When CSi₂O₆ (C222, No. 21) is calculated with PBE, the volume is 12 Å³ per atom.
When ordered Sc₀.₅Al₀.₅BN₂ (P3m1, No. 156) is calculated with LDA, the volume is 9 Å³ per atom.
We ran PET-MAD-S 1.6 (machine-learned potential) on Sc₂AlP₃ (P6̄m2, No. 187) (P = 5 GPa) and found that its volume is 18 Å³ per atom.
We ran revPBE on ordered Ga₀.₅Al₀.₅N (P3m1, No. 156) (P3m1 ordering, 33% unlike pairs) and found that its volume is 12 Å³ per atom.